Calculated properties

Task: estimate the PBE0@PBE result for a sheet of SSeSn₂ (in the unit cell of Ge₂SSe).
Answer: ionization potential 4.81 eV

Q: What does GGA-PBE give for CrN₂Ti (P3m1) ([0001] axis strained uniaxially by +0.75%)?
A: The mean transverse strain ε_trans is -0.272 %.

Task: estimate the PET-OMat-S (machine-learned potential) result for GeN₂Zn (P-6m2) (remark: doubtful: it includes the strain energy of another functional's geometry).
Answer: enthalpy of formation 0.66 eV/atom

Q: What does rev-vdW-DF2 give for GeS₄Sb₂ (R3m) (-1.6% equibiaxial strain in (0001))?
A: The calculated smallest direct gap is 0.193 eV.